| compound | symmetry | theory | remark | static dielectric constant | observed |
|---|---|---|---|---|---|
| ordered AlAs0.75P0.25 | No. 215 | DFT-PBEsol | doubtful | 11.3 | - |
| Ga2Al2P3As | No. 8 | DFT-PBE | - | 12.1 | - |
| LiNbO3-type zinc tin trioxide | - | DFT-PBEsol | doubtful | 16.1 | - |
| K2SbNbO6 | Fm-3m | DFT-PBE | - | 25.9 | - |
| silver aluminium telluride (AgAlTe2) | No. 122 | DFT-PBE | doubtful | 10.9 | - |
| MgGa2SnN4 | No. 6 | DFT-PBEsol | doubtful | 11.3 | - |
| MgZnSc4N4F4 | No. 216 | DFT-PBE | - | 13.5 | - |
| ferroelectric LiTaO3 | R3c | DFT-PBE | - | 43.1 | static permittivity = 43 (298 K) |
| SnSiGeO6 | No. 1 | DFT-PBE | - | 6.3 | - |
| Pb3Zr2TiO9 | No. 156 | DFT-PBEsol | - | 109.3 | - |
| antifluorite dilithium selenide | - | DFT-PBE | - | 8.2 | - |
| Hf2ZrTiO8 | P-42m | DFT-PBEsol | - | 31.2 | - |